Simulation summary

crystal & space group & system & theory & carbon-13 contact hyperfine coupling [MHz] & ¹³C anisotropic hyperfine parameter b (A∥ = a + 2b) [MHz] & N↑ − N↓ in the atom's Voronoi cell [electrons] \\
\hline
C & Fd-3m & O on C's site next to O on C's site, charge +1, spin 1/2, about Cs symmetry, nucleus: C with 4 C at 1.47 to 1.55 Å, 1.47 Å from the atom with the most spin, mean of 2 alike & DD-PBE0 on HSE06 geometries & -27.0 & 1.20 & -0.001 \\